DFT results

crystal  symmetry  system  functional  result
Mg3ZrSc2Pd6  Immm  -  PET-OMAD-S (machine-learned potential)  minimum optical phonon frequency ω_min at the Γ point (imaginary modes negative) 58.60 cm⁻¹
hafnium dioxide  Pbcn, No. 60  -  r2SCAN meta-GGA  minimum optical phonon frequency ω_min at the Γ point (imaginary modes negative) 104.9 cm⁻¹
Cd2HgZnSe3S  Pmm2, No. 25  under biaxial strain of +2.4% in the (001) plane  PET-MAD-S 1.6 (machine-learned potential)  minimum optical phonon frequency ω_min at the Γ point (imaginary modes negative) 26.17 cm⁻¹
MoSi2-type Cr2Al  -  +2% uniaxial deformation along [100], cell otherwise fixed  DFT (PBEsol)  minimum optical phonon frequency ω_min at the Γ point (imaginary modes negative) 208.5 cm⁻¹
SiGe  P-6m2  +1.2% shear strain between [0001] and [11-20]  Tersoff (force field)  minimum optical phonon frequency ω_min at the Γ point (imaginary modes negative) 84.52 cm⁻¹
In2Ga2As3Sb  P3m1, No. 156  under biaxial strain of -1% in the (0001) plane  PET-OMat-S (machine-learned potential)  minimum optical phonon frequency ω_min at the Γ point (imaginary modes negative) 29.20 cm⁻¹
Al3Ni2 intermetallic  Immm, No. 71  under biaxial strain of +1% in the (100) plane  DFT (PBEsol)  minimum optical phonon frequency ω_min at the Γ point (imaginary modes negative) 85.18 cm⁻¹
TiIrCoAl intermetallic  F-43m, No. 216  same cell size and shape as HfIrCoAl  PET-OMat-S (machine-learned potential)  minimum optical phonon frequency ω_min at the Γ point (imaginary modes negative) 143.1 cm⁻¹
HfAuNiZn  F-43m  -  PET-OMat-S (machine-learned potential)  minimum optical phonon frequency ω_min at the Γ point (imaginary modes negative) 80.03 cm⁻¹
InAuSn intermetallic  F-43m, No. 216  -  PET-OMat-S (machine-learned potential)  minimum optical phonon frequency ω_min at the Γ point (imaginary modes negative) 100.6 cm⁻¹
potassium lead sulfide K2Pb2S3  C2/m, No. 12  -  DFT-LDA  minimum optical phonon frequency ω_min at the Γ point (imaginary modes negative) 53.07 cm⁻¹
Heusler MnCo2Ge  -  +0.8% uniaxial deformation along [111]  MACE-MPA-0 (machine-learned potential)  minimum optical phonon frequency ω_min at the Γ point (imaginary modes negative) 200.9 cm⁻¹
manganese ruthenium arsenide MnRu2As  Fm-3m, No. 225  -  DFT (PBEsol)  minimum optical phonon frequency ω_min at the Γ point (imaginary modes negative) 183.2 cm⁻¹
PtPdPb4 intermetallic  P4/mmm, No. 123  -  HISS  minimum optical phonon frequency ω_min at the Γ point (imaginary modes negative) 36.86 cm⁻¹
lithium orthothiophosphate  I-42m, No. 121  same cell size and shape as Li3PSe4  r2SCAN meta-GGA  minimum optical phonon frequency ω_min at the Γ point (imaginary modes negative) 98.30 cm⁻¹; average electronic part of the relative permittivity 3.584; directionally averaged long-wavelength refractive index 1.893; extraordinary minus ordinary refractive index 0.031
Ir4P4Te3S  R3, No. 146  under biaxial strain of -1.5% in the (0001) plane  DFT (PBEsol)  minimum optical phonon frequency ω_min at the Γ point (imaginary modes negative) 112.1 cm⁻¹